Calculated properties

1. Al(dmap)(CH3) adsorbed on Al/Ni-terminated NiAl(110) precovered with 3.2 Al(CH3) per nm², 0.94 nm² cell, dmap: 1-dimethylamino-2-propoxide: rev-vdW-DF2 C-O bond length within the adsorbate 1.44 Å, Al-N bond length within the adsorbate 2.16 Å, longest C-N bond length within the adsorbate 1.49 Å